DFT results

compound	space group	functional	remark	result
Y2TiNbGe2	P-4m2	GGA-PBEsol	-	bulk modulus 101 GPa
BTe	P-3m1	HSE06+D3	without LO-TO splitting	top optical phonon 1011 cm-1